We ran r²SCAN ΔSCF on r²SCAN+rVV10 geometries on a surface Ru atom (bonded to H, 6 Al and 4 Ru, and to C of the adsorbate; 0.1 Å above the adsorbate-free surface's top heavy atom; one of 2 alike) beside intact adsorbed (2,4-dimethylpentadienyl)(ethylcyclopentadienyl)ruthenium on bare RuAl (110) substrate (coverage 1.00 per nm²) (remark: its lab check passed, but had no case like this; partly dissociated, with a bond stretched by over 18%) and found that its Ru 3d5/2 CLS relative to the substrate component is 0.12 eV, its initial-state contribution to the Ru 3d5/2 core-level shift relative to the substrate peak is 0.16 eV and its final-state contribution to the Ru 3d5/2 core-level shift relative to the substrate peak is -0.04 eV.